Simulation summary

Within PBEsol, the step along [1-10] on the (110) surface of NiAl [Pm-3m] (unreconstructed, one layer high, from the vicinal (4 4 -1) surface with terraces 11.4 Å wide, second lowest-energy edge termination in PBEsol at midway chemical potentials, whose least coordinated atom is Ni with 7 neighbours, with 0.5 fewer Al atoms per period than the crystal and its terraces would have) (remark: the same calculation in r2SCAN+rVV10 missed its lab check) is found to have a ledge energy per edge period with μ at the mean of its pure-element bounds of 897 meV, a step energy per unit length at chemical potentials midway between the pure-element limits of 221.5 meV/Å, an E_step per period (Ni-rich, μ_Ni = μ of pure Ni) of 557 meV and an E_step per period (Al-rich, μ_Al = μ of pure Al) of 1237 meV.